Calculated properties

| Formula | Case | Method | Remark | Isotropic ²⁷Al hyperfine coupling a [MHz] | Axial ²⁷Al hyperfine coupling b (A∥ = a + 2b) [MHz] |
|---|---|---|---|---|---|
| 2H-AlN | pair made of a substitutional boron impurity at the aluminum site and an aluminum monovacancy, charge -1, spin 1, about C1 symmetry, nucleus: Al with 4 N at 1.87 to 1.95 Å, 1.95 Å from the atom with the most spin | HSE06 | the isotropic part lacks core polarization | -12.6 | 0.40 |